Simulation summary

- Sc4LiCu2Zn (space group R-3m): PBEsol (remark: without LO-TO splitting) top optical phonon 375 cm-1
- Ba4Zn2Al (space group R-3m): MACE-MPA-0 (machine-learned potential) (remark: without LO-TO splitting) top optical phonon 151 cm-1
- Sr2MoO5 (space group C2): CHGNet 0.3.0 (machine-learned potential) (remark: without LO-TO splitting) top optical phonon 729 cm-1
- Sc5PdAl4 (space group P4/mmm): PBEsol (remark: without LO-TO splitting) top optical phonon 290 cm-1
- Pb2Ti2O5 (space group P4/mmm): PBEsol (remark: without LO-TO splitting) top optical phonon 534 cm-1
- Ti3Co2Al3 (space group P-62m): EAM (force field) (remark: doubtful: it relaxed to a cell whose proportions differ from the given one's by over 8%; without LO-TO splitting) top optical phonon 280 cm-1
- Pd2Rh2Cu (space group Cmcm): PBEsol (remark: without LO-TO splitting) top optical phonon 244 cm-1
- CdPb2SnS4 (space group C2/m): PET-OMat-S (machine-learned potential) (remark: without LO-TO splitting) top optical phonon 229 cm-1
- Mg2PdAl (space group P6_3/mmc): HSE06 (remark: without LO-TO splitting) top optical phonon 319 cm-1
- Sc4RhAg3 (space group P4/mmm): PBEsol (remark: without LO-TO splitting) top optical phonon 251 cm-1
- Pt2Cu4Al (space group C2/m): EAM (force field) (remark: doubtful: it relaxed to a cell whose proportions differ from the given one's by over 8%; without LO-TO splitting) top optical phonon 298 cm-1
- Ca2WTiO6 (space group C2/m): PBEsol (remark: without LO-TO splitting) top optical phonon 765 cm-1
- ScMnC2 (space group P4/nmm): r²SCAN (remark: doubtful; without LO-TO splitting) top optical phonon 1141 cm-1
- Pt2CuAl4 (space group R-3m): MACE-MPA-0 (machine-learned potential) (remark: without LO-TO splitting) top optical phonon 313 cm-1
- Nb4W2RhCu (space group R-3m): SevenNet-0 (machine-learned potential) (remark: without LO-TO splitting) top optical phonon 193 cm-1
- MgAg2SiTe4 (space group I-42m): PBEsol (remark: without LO-TO splitting) top optical phonon 348 cm-1
- Cu6Ga2BiSb (space group P-6m2): PET-OMAD-S (machine-learned potential) (remark: without LO-TO splitting) top optical phonon 230 cm-1
- Fe3CoPtNi7 (space group Pmm2): EAM (force field) (remark: without LO-TO splitting) top optical phonon 305 cm-1
- PdPtLiZn (space group I4/mmm): PET-OMAD-S (machine-learned potential) (remark: without LO-TO splitting) top optical phonon 451 cm-1
- La2TiN2Se2 (space group I4/mmm): PET-OMat-S+D3(BJ) (machine-learned potential) (remark: without LO-TO splitting) top optical phonon 460 cm-1
- Na4BaAs2 (space group R-3m): SevenNet-l3i5 (machine-learned potential) (remark: without LO-TO splitting) top optical phonon 192 cm-1
- TiPt7 (space group Fm-3m): EAM (force field) (remark: without LO-TO splitting) top optical phonon 253 cm-1
- AlScGe2O7 (space group C2): MACE-MPA-0+D3(BJ) (machine-learned potential) (remark: without LO-TO splitting) top optical phonon 888 cm-1
- CoPtFe5 (space group R3m): EAM (force field) (remark: without LO-TO splitting) top optical phonon 275 cm-1
- Li2Ga2SiS6 (space group Cc): PBEsol (remark: without LO-TO splitting) top optical phonon 576 cm-1
- Ca2HgO3 (space group P-3m1): r²SCAN (remark: without LO-TO splitting) top optical phonon 475 cm-1
- CoNiIr (space group P3m1): SevenNet-0 (machine-learned potential) (remark: without LO-TO splitting) top optical phonon 249 cm-1
- K3AlF6 (space group R-3): SOGGA (remark: without LO-TO splitting) top optical phonon 562 cm-1
- Sr2P2O2Se3 (space group C2/m): MACE-MPA-0 (machine-learned potential) (remark: without LO-TO splitting) top optical phonon 836 cm-1
- NiCu3Al3 (space group R3m): EAM (force field) (remark: doubtful: it relaxed to a cell whose proportions differ from the given one's by over 8%; without LO-TO splitting) top optical phonon 281 cm-1
- AsAt3 (space group R-3): vdW-DF2 (remark: without LO-TO splitting) top optical phonon 155 cm-1
- LuSc5Se4Te4 (space group P-1): MACE-MPA-0 (machine-learned potential) (remark: without LO-TO splitting) top optical phonon 210 cm-1